CsK2InBr4 (I4/mmm, #139) by DFT-HSE06 -> calculated band gap 3.46 eV
Y2CrMnO6 (010) (P2_1/c, #14), 8.5 Å thick film by PBEsol+DMFT (remark: not the ground state) -> calculated band gap 1.37 eV
CaYPd4Al2 (11-20) (P-6m2, #187), 10.8 Å thick film by DFT (LDA) -> calculated band gap 0.00 eV
ordered SrS0.25Se0.75 (Cmmm, #65) by r²SCAN+D4 -> calculated band gap 2.67 eV
VW2Pd12 (I4/m, #87) by BEEF-vdW -> calculated band gap 0.00 eV
Au6Ag5Sn (010) (C2/m, #12), 4.4 Å thick film by DFT-HSE06 -> calculated band gap 0.00 eV
Co4Al5Si (C2/m) by DFT-r2SCAN -> calculated band gap 0.00 eV
LaCu2GaGe (P4/nmm) by HISS -> calculated band gap 0.00 eV
Ru2PtNiAl4 (110) (P4/mmm, #123), 4.3 Å thick film by HSE12 -> calculated band gap 0.00 eV
HfZrPd4In2 (P-6m2) by DFT-HSE06 -> calculated band gap 0.00 eV
Ti2Co3Ir2Pt (C2/m) by DFT-HSE06 -> calculated band gap 0.00 eV
AgAl6 (R-3m) by r²SCAN+D3(BJ)-ATM -> calculated band gap 0.00 eV
PbCdSnTe3 (010) (Imm2, #44), 9.4 Å thick film by DFT-HSE06 -> calculated band gap 0.52 eV
CsK2Br3 (010) (Immm, #71), 6.9 Å thick film by DFT-HSE06 -> calculated band gap 5.37 eV
ZrTaCoNi3 (R3m, #160) by DFT (LDA) -> calculated band gap 0.00 eV
LuAgSn (P63mc), (11-20) surface, 9.2 Å film by optB88-vdW -> calculated band gap 0.00 eV
Mg6Sn5Bi (Immm, #71) by DFT-PBEsol -> calculated band gap 0.00 eV
ScIn2CrO6 (R3) by B3PW91 -> calculated band gap 3.66 eV
ZnTaNbN4 (Imma, #74) by WC (remark: doubtful: the gap is so narrow that the bands may be crossed or inverted) -> calculated band gap 0.04 eV
Cu3Al (P3m1, #156) by DFT-HSE06 -> calculated band gap 0.00 eV
Cd3S2Se (Cc, #9) by HSEsol -> calculated band gap 1.80 eV
anatase TiO2 (101), 7.0 Å thick film by DFT-HSE06 -> calculated band gap 4.47 eV [experimental value: bulk TiO2 (anatase, I41/amd): band gap 3.2 eV (bulk)]
TiWO5 (010) (Cm, #8), 9.4 Å thick film by HISS -> calculated band gap 3.26 eV
Pt2CuAl (100) (I4/mmm, #139), 4.0 Å thick film by optB88-vdW -> calculated band gap 0.00 eV
Y3PtIn3Sn2, (10-10)-oriented film, ≈13-Å-thick layer with the outermost Sn substituted by Pb, indices in the ordered crystal's lattice basis by DFT-HSE06 -> calculated band gap 0.00 eV
BaHfP2 (11-20) (R-3m, #166), 3.9 Å thick film by DFT-PBEsol -> calculated band gap 1.01 eV
BaNiCu2 (R-3m), (11-20) surface, 6.2 Å film by vdW-DF3-opt1 -> calculated band gap 0.00 eV
Mg3Y2Au4, (10-10) film, about 8 Å thick (on the ordered crystal's own axes), with Ag for the outermost Au by DFT-HSE06 -> calculated band gap 0.00 eV
YScAg4 (100) (Cmmm, #65), 10.2 Å thick film by HISS -> calculated band gap 0.00 eV
Ti3MoCu2 (110) (P4/mmm, #123), 8.9 Å thick film by DFT-HSE06 -> calculated band gap 0.00 eV
MgHgZnS3 (010) (Imm2, #44), 8.0 Å thick film by mTASK -> calculated band gap 2.74 eV
NiAgAl3 (11-20) (R3m, #160), 8.5 Å thick film by HSE12s -> calculated band gap 0.00 eV